First-principles data

- NbMo (Cmmm): r2SCAN formation energy -0.09 eV/atom
- tetragonal Ca2ScAg4Ge3 (P-4m2, tetragonal): SCAN (remark: doubtful: it includes the strain energy of another functional's geometry) formation energy -0.40 eV/atom
- tetragonal Ti8GaC4 (I4/m, tetragonal): LDA (remark: doubtful: it includes the strain energy of another functional's geometry) formation energy -0.76 eV/atom
- C10Br22 (P-1): SOGGA (remark: doubtful: it includes the strain energy of another functional's geometry) formation energy 0.23 eV/atom
- orthorhombic YSeCl (Pmmn, orthorhombic): PET-OMat-S+D3(BJ) (machine-learned potential) formation energy -2.22 eV/atom
- orthorhombic Cu2Co2In3Sn (Pmm2, orthorhombic): r2SCAN formation energy 0.12 eV/atom
- orthorhombic Cd2HgS2Te (Imm2, orthorhombic): r2SCAN (remark: doubtful: it includes the strain energy of another functional's geometry) formation energy -0.56 eV/atom
- monoclinic HfPt2Se6 (C2/m, monoclinic): rSCAN (remark: doubtful: it includes the strain energy of another functional's geometry) formation energy -0.77 eV/atom
- triclinic AgGa3AsPSe2 (P1, triclinic): PBEsol formation energy -0.37 eV/atom
- In2Al3As3Sb2 (Imm2): PBEsol formation energy -0.21 eV/atom
- monoclinic LaY2Co4Sn2 (C2/m, monoclinic): SevenNet-l3i5 (machine-learned potential) formation energy -0.41 eV/atom
- rhombohedral ZnIn2SnO6 (R3, rhombohedral): PBEsol formation energy -1.64 eV/atom
- Fe2Mn (Cmcm): PBEsol formation energy 0.03 eV/atom
- tetragonal Mn3Co3Pt2Ni2 (P4mm, tetragonal): r2SCAN (remark: doubtful: it includes the strain energy of another functional's geometry) formation energy -0.12 eV/atom
- rhombohedral Ga7NP3As3 (R3m, rhombohedral): PBEsol formation energy -0.26 eV/atom
- tetragonal Ta4CrMn3 (P4/mmm, tetragonal): PBEsol formation energy -0.22 eV/atom